DFT results

formula, case, theory, remark, QTAIM charge on Br [e], approximate partial atomic volume of bromine [Å^3], maximum host-atom displacement d_max (found for aluminum) [Å]
single Br atom inserted into amorphous Ti37Al27C36, "in one cell, at the highest saddle of the easiest endless path, with nearby atoms Al 2.35, Ti 2.44, Al 2.60, Ti 2.64, Al 2.69 Å away", r2SCAN meta-GGA, a learned potential made the glass, -1.09, 28.8, 1.66